* Cu4Cl2IBr (I-4): r2SCAN+rVV10 calculated energy band gap 1.0 eV
* Ti4S2Se5Te (P3m1): PET-OMat-S (machine-learned potential) (remark: doubtful: it includes the strain energy of another functional's geometry) E_form -1.1 eV atom⁻¹
* MgZr2Pt4Zn (R-3m), R-3m order with 100% unlike pairs: HSEsol calculated energy band gap 0.0 eV
* ZnMgSSe (R3m), (10-10) in-plane biaxial strain of +2%, no out-of-plane cell relaxation: AM05 calculated min. direct gap 1.885 eV